{"compound": "orthorhombic Pd5Au2Cu", "space_group": "Pbam", "system": "neutral Pd vacancy defect (site 1 of 3), supercell size: 32 atoms, reference: pure elements", "method": "DFT-PBEsol", "energy of formation [eV]": 1.38}
{"compound": "monoclinic Pb5SnSe3Te3", "space_group": "Cm", "system": "neutral Se vacancy defect (site 1 of 3), supercell size: 36 atoms, reference: pure elements", "method": "DFT-HSE06", "remark": "doubtful: it includes the strain energy of another functional's geometry", "energy of formation [eV]": 2.45}
{"compound": "tetragonal Ta2NbMo3", "space_group": "P4/mmm", "system": "(110) surface plane, 4.5 Å slab", "method": "DFT-HSE06", "average DOS within approximately ±0.2 eV of the Fermi level [states/eV per atom]": 0.924}
{"compound": "hexagonal Ti4InGeN2", "space_group": "P-6m2", "method": "DFT-PBEsol", "elastic constant C33 [GPa]": 277.6, "elastic constant C44 [GPa]": 116.2, "ν (Hill average)": 0.268, "speed of sound (longitudinal, polycrystalline) [km/s]": 6.715, "aggregate shear-wave velocity V_S [km/s]": 3.781, "Θ_D (elastic) [K]": 529.4}
{"compound": "orthorhombic CdZn4S5", "space_group": "Imm2", "system": "(010) surface plane, 9.6 Å slab", "method": "DFT-PBEsol", "γ_surf [J/m2]": 0.51}
{"compound": "SrZn2Al6", "space_group": "P4/mmm", "system": "La substituting for Sr, 1 in 4", "method": "MS-PBEl", "remark": "doubtful: it includes the strain energy of another functional's geometry", "substitutional energy [eV]": -0.78}
{"compound": "tetragonal Co4NiIn5", "space_group": "P4/mmm", "method": "DFT-PBEsol", "lattice parameter a [Å]": 3.088, "c-axis length [Å]": 15.35, "mass density [g cm⁻³]": 9.854, "average nearest-neighbor distance [Å]": 2.666, "minimum interatomic distance [Å]": 2.663}
{"compound": "orthorhombic CdIn2SnAs2P2", "space_group": "Fmm2", "method": "TASK", "orientationally averaged effective hole mass (harmonic average) [m0]": 0.185}
{"compound": "SrAg2Te2", "space_group": "C2/c", "system": "(001) surface, 13.5 Å film", "method": "PET-OMAD-S (machine-learned potential)", "γ_surf [J/m2]": 0.08}
{"compound": "tetragonal TlGa3S4", "space_group": "I422", "method": "MACE-MPA-0 (machine-learned potential)", "volume per atom [Å3/atom]": 23.3}
{"compound": "monoclinic MgRh2Zn3", "space_group": "P21/m", "method": "DFT-PBEsol", "theoretical band-gap energy [eV]": 0.00}
{"compound": "GdAl", "system": "(110) thin film, thickness ~8 Å, In replacing the outermost Al atoms", "method": "DFT (LDA)", "net magnetization [μ_B/atom]": 3.67}
{"compound": "AgPS4", "space_group": "P-1", "system": "neutral Ag vacancy (site 2 of 2), 36-atom cell", "method": "HLE17", "cell spin magnetic moment [Bohr magnetons]": 1.01, "largest local spin magnetic moment μ_spin [Bohr magnetons]": 0.289}
{"compound": "orthorhombic ZrTiAs2Te2", "space_group": "Imm2", "system": "neutral Te antisite on the Ti site, 30-atom simulation cell", "method": "r2SCAN+SOC", "average DOS within approximately ±0.4 eV of the Fermi level [states/eV per atom]": 0.281}
{"compound": "tetragonal K2NaTiOF5", "space_group": "I4mm", "system": "neutral Na antisite on the K site, supercell size: 30 atoms, reference: pure elements", "method": "DFT-PBEsol", "energy of formation [eV]": 0.70}
{"compound": "monoclinic Ga5Al3P2As6", "space_group": "Pm", "system": "neutral Ga vacancy defect (site 2 of 5), supercell size: 32 atoms, reference: pure elements", "method": "r2SCAN+D4", "remark": "doubtful", "energy of formation [eV]": 3.84}
{"compound": "orthorhombic HfCoSi2", "space_group": "Cmcm", "method": "DFT (LDA)", "remark": "doubtful: it includes the strain energy of another functional's geometry", "enthalpy of formation [eV per atom]": -0.75}
{"compound": "tetragonal MgMoPt6", "space_group": "P4/mmm", "method": "OFR2", "average DOS within approximately ±0.4 eV of the Fermi level [states/eV per atom]": 0.690}
{"compound": "vacancy-ordered double perovskite Cs2SnBr6", "space_group": "Fm-3m", "method": "DFT-PBEsol", "enthalpy of formation [eV per atom]": -1.41}
{"compound": "AlNbCN", "space_group": "P3m1", "system": "(11-20) surface, 6.4 Å film", "method": "DFT (LDA)", "valence band maximum below the vacuum level [eV]": 3.99}
{"compound": "1T-PtSe2", "space_group": "P-3m1", "system": "neutral interstitial N atom, Se-rich case, periodic cell with 27 atoms", "method": "optB86b-vdW", "remark": "doubtful: it includes the strain energy of another functional's geometry", "energy of formation [eV]": 2.86}
{"compound": "monoclinic V5Pd", "space_group": "C2/m", "system": "(110) surface plane, 11.4 Å slab", "method": "HISS", "theoretical band-gap energy [eV]": 0.00}
{"compound": "tetragonal RbLiSe", "space_group": "P4/nmm", "system": "(100) surface plane, 20.5 Å slab", "method": "DFT (LDA)", "CBM depth below vacuum [eV]": 2.15}
{"compound": "hexagonal ZrO", "space_group": "P-62m", "system": "O-site H, 1-in-18 replacement", "method": "DFT-HSE06", "substitutional energy [eV]": 5.76}
{"compound": "monoclinic RuTlOCl4", "space_group": "C2/m", "method": "r2SCAN+rVV10", "average spacing between adjacent layers [Å]": 5.661}
{"compound": "orthorhombic In2Al3Sb5", "space_group": "Imm2", "system": "(010) surface plane, 11.1 Å slab", "method": "SCAN+rVV10", "valence band maximum below the vacuum level [eV]": 4.89}
{"compound": "trigonal RbK5As2", "space_group": "P3m1", "system": "neutral interstitial Cu atom, 24-atom simulation cell", "method": "DFT-r2SCAN", "theoretical maximum gap around the Fermi energy [eV]": 0.218, "theoretical E_LUMO − E_HOMO [eV]": 0.000}
{"compound": "monoclinic BaCoTe2O8", "space_group": "C2/m", "system": "(100) surface plane, 12.7 Å slab", "method": "HISS", "valence band maximum below the vacuum level [eV]": 7.16}
{"compound": "tetragonal Ti2NbSb", "space_group": "P4/mmm", "method": "DFT-PBEsol", "volume per atom [Å3/atom]": 17.6}
{"compound": "Ga5AlN5P", "space_group": "Cm", "method": "TM", "theoretical E_LUMO − E_HOMO [eV]": 0.000}
{"compound": "trigonal Zr3TaNb2N6", "space_group": "P3m1", "method": "DFT-HSE06", "average DOS within approximately ±0.4 eV of the Fermi level [states/eV per atom]": 0.248}
{"compound": "rhombohedral RuIrNi2Al4", "space_group": "R-3m", "method": "DFT-HSE06", "remark": "doubtful: it includes the strain energy of another functional's geometry", "enthalpy of formation [eV per atom]": -0.85}